Ag$_3$IF$_3$ (space group C2/m) by DFT-r2SCAN -> imaginary part of the interband dielectric function at 3 eV 0.50, imaginary part of the interband dielectric function at 5 eV 2.3
Al$_{12}$CuSc$_4$ (space group Im-3m) by DFT-r2SCAN -> imaginary part of the interband dielectric function at 0.5 eV 70, imaginary part of the interband dielectric function at 0.75 eV 63, imaginary part of the interband dielectric function at 1 eV 37, imaginary part of the interband dielectric function at 1.25 eV 27, imaginary part of the interband dielectric function at 1.5 eV 33, imaginary part of the interband dielectric function at 2 eV 31
Zn$_9$La$_2$Ca (space group R-3m) by DFT-r2SCAN -> imaginary part of the interband dielectric function at 3 eV 9.1, imaginary part of the interband dielectric function at 5 eV 6.4
Ga$_2$CuY$_2$ (space group C2/m) by DFT-r2SCAN -> imaginary part of the interband dielectric function at 3 eV 8.8, imaginary part of the interband dielectric function at 5 eV 9.0
Ga$_5$Zn$_2$Ti$_5$ (space group C2/m) by DFT-r2SCAN -> imaginary part of the interband dielectric function at 0.5 eV 64, imaginary part of the interband dielectric function at 0.75 eV 38, imaginary part of the interband dielectric function at 1 eV 32, imaginary part of the interband dielectric function at 1.25 eV 29, imaginary part of the interband dielectric function at 1.5 eV 26, imaginary part of the interband dielectric function at 2 eV 20
Ga$_3$CaGe (space group Cm) by DFT-r2SCAN -> imaginary part of the interband dielectric function at 3 eV 21, imaginary part of the interband dielectric function at 5 eV 6.2
Rh5Be7 (space group Immm) by DFT-r2SCAN -> imaginary part of the interband dielectric function at 0.5 eV 52, imaginary part of the interband dielectric function at 0.75 eV 35, imaginary part of the interband dielectric function at 1 eV 24, imaginary part of the interband dielectric function at 1.25 eV 20, imaginary part of the interband dielectric function at 1.5 eV 18, imaginary part of the interband dielectric function at 2 eV 19
Cu4Au3Ga4 (space group P1) by DFT-r2SCAN -> imaginary part of the interband dielectric function at 3 eV 11, imaginary part of the interband dielectric function at 5 eV 5.6
Ru$_2$Y$_3$Ca (space group P4/mmm) by DFT-r2SCAN -> imaginary part of the interband dielectric function at 3 eV 8.5, imaginary part of the interband dielectric function at 5 eV 6.2
InAg$_3$ (space group P6$_3$/mmc) by DFT-r2SCAN -> imaginary part of the interband dielectric function at 3 eV 5.5, imaginary part of the interband dielectric function at 5 eV 3.4
Sc$_{10}$Ge$_6$C (space group P-31m) by DFT-r2SCAN -> imaginary part of the interband dielectric function at 3 eV 13, imaginary part of the interband dielectric function at 5 eV 10
Ga$_2$Ir$_2$TaTiLi$_2$ (space group P-4m2) by DFT-r2SCAN -> imaginary part of the interband dielectric function at 0.5 eV 10, imaginary part of the interband dielectric function at 0.75 eV 3.0, imaginary part of the interband dielectric function at 1 eV 0.92, imaginary part of the interband dielectric function at 1.25 eV 0.69, imaginary part of the interband dielectric function at 1.5 eV 1.5, imaginary part of the interband dielectric function at 2 eV 15
Ba2PdGe2 (space group C2/m) by DFT-r2SCAN -> imaginary part of the interband dielectric function at 3 eV 8.7, imaginary part of the interband dielectric function at 5 eV 5.4
In$_2$RhBa$_2$ (space group C2/m) by DFT-r2SCAN -> imaginary part of the interband dielectric function at 0.5 eV 53, imaginary part of the interband dielectric function at 0.75 eV 41, imaginary part of the interband dielectric function at 1 eV 25, imaginary part of the interband dielectric function at 1.25 eV 21, imaginary part of the interband dielectric function at 1.5 eV 19, imaginary part of the interband dielectric function at 2 eV 13
Ca3Mg2In4 (space group C2/m) by DFT-r2SCAN -> imaginary part of the interband dielectric function at 0.5 eV 33, imaginary part of the interband dielectric function at 0.75 eV 28, imaginary part of the interband dielectric function at 1 eV 32, imaginary part of the interband dielectric function at 1.25 eV 35, imaginary part of the interband dielectric function at 1.5 eV 42, imaginary part of the interband dielectric function at 2 eV 22
Ni4Rh3Zn (space group I4/mmm) by DFT-r2SCAN -> imaginary part of the interband dielectric function at 0.5 eV 135, imaginary part of the interband dielectric function at 0.75 eV 96, imaginary part of the interband dielectric function at 1 eV 76, imaginary part of the interband dielectric function at 1.25 eV 57, imaginary part of the interband dielectric function at 1.5 eV 44, imaginary part of the interband dielectric function at 2 eV 25
PdSi3As2 (space group P1) by DFT-r2SCAN -> imaginary part of the interband dielectric function at 3 eV 18, imaginary part of the interband dielectric function at 5 eV 13
PaPb$_2$Rb$_2$S$_6$ (space group C2/m) by r2SCAN+rVV10 -> imaginary part of the interband dielectric function at 0.5 eV 4.7, imaginary part of the interband dielectric function at 0.75 eV 0.90, imaginary part of the interband dielectric function at 1 eV 1.8, imaginary part of the interband dielectric function at 1.25 eV 1.6, imaginary part of the interband dielectric function at 1.5 eV 0.94, imaginary part of the interband dielectric function at 2 eV 0.34
In$_2$Hf (space group Cmcm) by DFT-r2SCAN -> imaginary part of the interband dielectric function at 3 eV 20, imaginary part of the interband dielectric function at 5 eV 9.3
AlNi$_4$Sc$_2$Si$_3$ (space group P-4m2) by DFT-r2SCAN -> imaginary part of the interband dielectric function at 3 eV 11, imaginary part of the interband dielectric function at 5 eV 8.2
MgV4GaC2 (space group P-6m2) by DFT-r2SCAN -> imaginary part of the interband dielectric function at 3 eV 15, imaginary part of the interband dielectric function at 5 eV 12
ordered Hf$_{0.5}$Zr$_{0.5}$Ru (space group Fm-3m) by DFT-r2SCAN -> imaginary part of the interband dielectric function at 0.5 eV 22, imaginary part of the interband dielectric function at 0.75 eV 38, imaginary part of the interband dielectric function at 1 eV 26, imaginary part of the interband dielectric function at 1.25 eV 24, imaginary part of the interband dielectric function at 1.5 eV 22, imaginary part of the interband dielectric function at 2 eV 23
Ga$_2$InRh$_5$Ca$_2$ (space group P4/mbm) by DFT-r2SCAN -> imaginary part of the interband dielectric function at 3 eV 9.3, imaginary part of the interband dielectric function at 5 eV 8.1
AlPd$_2$Y$_6$ (space group Immm) by DFT-r2SCAN -> imaginary part of the interband dielectric function at 0.5 eV 62, imaginary part of the interband dielectric function at 0.75 eV 51, imaginary part of the interband dielectric function at 1 eV 37, imaginary part of the interband dielectric function at 1.25 eV 30, imaginary part of the interband dielectric function at 1.5 eV 25, imaginary part of the interband dielectric function at 2 eV 16